Formula & Symmetry & Method & Calculated lowest direct band-gap energy E_dir [eV] & measured \\
\hline
tetragonal In3Al2N5 & I-4m2 & B3PW91 & 1.877 & Al0.40In0.60N (alloy, P63mc): optical gap 2.3 eV (film, 298 K, apparent gap, high residual carrier concentration, optical transmittance) \\